[r2SCAN shifted to the HSE06 gap] Na2BiInS4 in P2/m: long-wavelength limit of the optical refractive index n_∞ = 2.62, electronic dielectric constant = 6.86, n at 589 nm = 2.85, birefringence in the long-wavelength limit = 0.202, Δn at 589 nm = 0.286, direct-transition absorption onset at α = 1 × 10⁴ cm⁻¹ = 2.74 eV
[r2SCAN+rVV10 shifted to the HSE06 gap] CCl3F in Pbca: long-wavelength limit of the optical refractive index n_∞ = 1.64, electronic dielectric constant = 2.69, n at 589 nm = 1.66, birefringence in the long-wavelength limit = 0.076, Δn at 589 nm = 0.081, Abbe number V_d = 55
[r2SCAN shifted to the HSE06 gap] SrRu(PO4)2 in C2/m: long-wavelength limit of the optical refractive index n_∞ = 1.89, electronic dielectric constant = 3.58, n at 589 nm = 1.98, birefringence in the long-wavelength limit = 0.058, Δn at 589 nm = 0.104, direct-transition absorption onset at α = 1 × 10⁴ cm⁻¹ = 2.47 eV
[r2SCAN+rVV10 shifted to the HSE06 gap] Te2Br in Cm: long-wavelength limit of the optical refractive index n_∞ = 3.81, electronic dielectric constant = 14.5, n at 589 nm = 4.47, birefringence in the long-wavelength limit = 1.303, Δn at 589 nm = 1.673, direct-transition absorption onset at α = 1 × 10⁴ cm⁻¹ = 1.13 eV
[r2SCAN shifted to the HSE06 gap] potassium tantalum niobium oxide K2TaNbO6 in P4mm: long-wavelength limit of the optical refractive index n_∞ = 2.14, electronic dielectric constant = 4.59, n at 589 nm = 2.22, birefringence in the long-wavelength limit = 0.051, Δn at 589 nm = 0.070, Abbe number V_d = 20; vs expt.: KTa0.5Nb0.5O3 (alloy): refractive index = 2.275 (film, at 488 nm)
[r2SCAN shifted to the HSE06 gap] strontium oxide SrO2 in Pnma: long-wavelength limit of the optical refractive index n_∞ = 1.69, electronic dielectric constant = 2.86, n at 589 nm = 1.71, birefringence in the long-wavelength limit = 0.175, Δn at 589 nm = 0.180, Abbe number V_d = 54
[r2SCAN+rVV10 shifted to the HSE06 gap] iron platinum antimonide FePtSb6 in C2/m: long-wavelength limit of the optical refractive index n_∞ = 4.77, electronic dielectric constant = 22.8, n at 589 nm = 6.00, birefringence in the long-wavelength limit = 0.164, Δn at 589 nm = 0.352, direct-transition absorption onset at α = 1 × 10⁴ cm⁻¹ = 0.75 eV
[r2SCAN shifted to the HSE06 gap] calcium tantalum oxide CaTa4O11 in P6322: long-wavelength limit of the optical refractive index n_∞ = 2.08, electronic dielectric constant = 4.34, n at 589 nm = 2.13, birefringence in the long-wavelength limit = 0.060, Δn at 589 nm = 0.068, Abbe number V_d = 30